DFT results

r2SCAN meta-GGA run on Zr at the (10-13)[1-210] symmetric tilt grain boundary in hcp Ru, substituting on the most compressed Ru site, one solute atom per 0.67 nm² (remark: this method missed its lab check) finished: segregation energy ΔE_seg from a bulk Ru substitutional site (negative if bound) = 0.11 eV